{"formula": "monoclinic Pt6Al3Ge2Si", "sg": "P2_1, no. 4", "xc": "r2SCAN", "shear modulus [GPa]": 26, "Young's modulus [GPa]": 74}
{"formula": "triclinic lutetium oxide Lu16O23", "sg": "P1, no. 1", "xc": "r2SCAN", "volume [Å³/atom]": 14.3}
{"formula": "Cs2TlBiSe3", "sg": "P213", "xc": "r2SCAN+rVV10", "shear modulus [GPa]": 6, "Young's modulus [GPa]": 15}
{"formula": "monoclinic hafnium indium gallium nitride Hf3InGaN2", "sg": "P2/m, no. 10", "case": "(001) surface plane", "xc": "PET-MAD", "adsorption energy of whole H2O by a learned potential, which relaxed the structures [eV]": -0.49}
{"formula": "Ti7Al3B20", "sg": "Pmmm", "xc": "r2SCAN", "shear modulus [GPa]": 228, "Young's modulus [GPa]": 522}
{"formula": "orthorhombic intermetallic MoGaAl", "sg": "Cmcm, no. 63", "xc": "r2SCAN", "density [g/cm³]": 7.11, "energy above competing phases [meV/atom]": 18, "cohesive energy [eV/atom]": 4.27, "states at Fermi level [per eV per atom]": 0.27}
{"formula": "CsInSe", "sg": "Cmcm", "xc": "r2SCAN", "density [g/cm³]": 4.92, "energy above competing phases [meV/atom]": 36, "cohesive energy [eV/atom]": 2.84, "states at Fermi level [per eV per atom]": 0.02}
{"formula": "orthorhombic HfTa2Ir2CuInSn2", "sg": "Imm2, no. 44", "xc": "r2SCAN", "density [g/cm³]": 12.51, "energy above competing phases [meV/atom]": 56, "cohesive energy [eV/atom]": 5.94}
{"formula": "rhombohedral barium titanium nitride BaTiN2", "sg": "R3, no. 146", "xc": "r2SCAN", "volume [Å³/atom]": 19.5}
{"formula": "triclinic (AsH3)(H2S)7(As4S4)4", "sg": "P1, no. 1", "xc": "r2SCAN+rVV10", "electron mass in the lightest direction [mₑ]": 1.09, "electron mass in the heaviest direction [mₑ]": 10.25, "electrons' distance to the next band at their edge [eV]": 0.14, "electrons' least distance to the next band, among the states near their edge [eV]": 0.04, "distance from the electrons' edge to the other spin's [eV]": 0.00, "hole mass in the lightest direction [mₑ]": 1.42}
{"formula": "orthorhombic CuSbSe", "sg": "Imm2, no. 44", "xc": "r2SCAN", "density [g/cm³]": 5.81, "cohesive energy [eV/atom]": 3.02, "states at Fermi level [per eV per atom]": 0.503}
{"formula": "trigonal Mg9W12(OH)2S24Br16", "sg": "P3, no. 143", "case": "point defect P_{S}", "xc": "the study of a defect (r2SCAN+rVV10, against HSE06's band edges)", "defect's formation energy in mid-gap, under the growth that favours it [eV]": 2.10}